When HgZn₂Se₃ (C2) is calculated with DFT-LDA, the hole eff. mass (directional harmonic avg.) is 0.384 mₑ.
When CaAg2SiS4 (I222) is calculated with optB88-vdW, the hole eff. mass (directional harmonic avg.) is 0.395 mₑ.
When Ga₂Al₂Te₃S₃ (Cm) is calculated with HSE06+D3(BJ), the hole eff. mass (directional harmonic avg.) is 0.475 mₑ, the G_VRH is 26.42 GPa, the Hill-averaged Young's modulus is 65.81 GPa, the maximum zone-centre vibrational frequency of the computational cell is 402.6 cm-1, the excess enthalpy over a mechanical mixture of Cmc21 GaAlS₃ and Cmc21 GaAlTe₃ is 47.90 meV/atom and the Voigt-Reuss-Hill Poisson ratio ν_VRH is 0.246.
We ran hybrid DFT (HSE06) on BaSrZrPdO6 (F-43m) (remark: doubtful) and found that its hole eff. mass (directional harmonic avg.) is 2.479 mₑ.
We ran DFT (PBEsol) on BaSnS₂ (P2₁/m) and found that its hole eff. mass (directional harmonic avg.) is 0.364 mₑ, its G_VRH is 15.17 GPa, its Hill-averaged Young's modulus is 39.70 GPa, its Voigt-Reuss-Hill Poisson ratio ν_VRH is 0.308 and its polycrystalline P-wave velocity is 3.411 km s⁻¹.
When RbGaGeBr₆ (P312) is calculated with LAK (remark: doubtful), the hole eff. mass (directional harmonic avg.) is 4.986 mₑ.
We ran DFT (r2SCAN) on ZrTa₃O₆ (R3̄) and found that its hole eff. mass (directional harmonic avg.) is 2.508 mₑ and its maximum zone-centre vibrational frequency of the computational cell is 780.0 cm-1.
We ran DFT-LDA on Rb2NaRhI4Br2 (C2/m) (remark: doubtful) and found that its hole eff. mass (directional harmonic avg.) is 0.922 mₑ.
We ran DFT-LDA on SrNaN (I4mm) and found that its hole eff. mass (directional harmonic avg.) is 0.622 mₑ.
When Ga₃BP₄ (Cm) is calculated with DFT (r2SCAN), the hole eff. mass (directional harmonic avg.) is 0.298 mₑ, the G_VRH is 68.13 GPa, the Hill-averaged Young's modulus is 166.2 GPa, the maximum zone-centre vibrational frequency of the computational cell is 611.1 cm-1, the excess enthalpy over a mechanical mixture of P63mc BP and P63mc GaP is 170.0 meV/atom and the Voigt-Reuss-Hill Poisson ratio ν_VRH is 0.220.
When CdMgAsO₄F (C2/c) is calculated with DFT (r2SCAN) (remark: doubtful), the hole eff. mass (directional harmonic avg.) is 4.620 mₑ.
When NaCu₃O₂ (P3̄m1) is calculated with DFT (r2SCAN), the hole eff. mass (directional harmonic avg.) is 0.871 mₑ.
We ran DFT (r2SCAN) on PbLaAgSeTe₂ (Cmcm) and found that its hole eff. mass (directional harmonic avg.) is 0.597 mₑ.
When Ba₃Ca₃Se₅S (Cm) is calculated with hybrid DFT (HSE06), the hole eff. mass (directional harmonic avg.) is 0.492 mₑ and the excess enthalpy over a mechanical mixture of R3̄m BaCaS₂ and R3̄m BaCaSe₂ is 3.870 meV/atom.
When Li4Ta3NbO12 (Im-3m) is calculated with DFT (r2SCAN) (remark: doubtful), the hole eff. mass (directional harmonic avg.) is 1.621 mₑ.
We ran rVV10 on YHSeS (Pm) and found that its hole eff. mass (directional harmonic avg.) is 0.562 mₑ, its G_VRH is 16.92 GPa, its Hill-averaged Young's modulus is 42.50 GPa, its maximum zone-centre vibrational frequency of the computational cell is 2521 cm-1, its excess enthalpy over a mechanical mixture of Pmn21 YHSe₂ and Pmn21 YHS₂ is 9.745 meV/atom and its Voigt-Reuss-Hill Poisson ratio ν_VRH is 0.256.